2H-MoSe2 (P63/mmc) substitutionally doped with tellurium to 6.7×10²⁰ cm⁻³ (2.08% of the selenium sites), bulk, supercell model with neutral dopants, fixed undoped r2SCAN+rVV10 lattice, Wyckoff site symmetry 3m
functional: r2SCAN+rVV10
remark: not checked against measurements
mean nearest-neighbour distance of tellurium: 2.698 Å
Te off-center displacement: 0.21 Å
average first-shell distance around the replaced atom in the undoped lattice: 2.530 Å